Computed values

monoclinic (P21/c) ZrO2 with La on 12.5% of the cation sites and F on 6.25% of the anion sites, stress-free, one quasi-random Zr28La4O60F4 cell by DFT-r2SCAN (remark: not checked against measurements) -> shortest pseudocubic lattice parameter 5.258 Å, pseudocubic lattice parameter bpc, with apc ≤ bpc ≤ cpc 5.263 Å, longest pseudocubic lattice parameter 5.423 Å
HfO2:Mg (Pca2₁, 3.12% cation-site substitution, 1.56% of O sites vacant for charge balance), clamped to the polar phase's (001) plane at +3% biaxial strain, in its own lowest orientation, one quasi-random Hf31MgO63 cell by r2SCAN+rVV10 (remark: not checked against measurements) -> shortest pseudocubic lattice parameter 4.933 Å, pseudocubic lattice parameter bpc, with apc ≤ bpc ≤ cpc 5.166 Å, longest pseudocubic lattice parameter 5.379 Å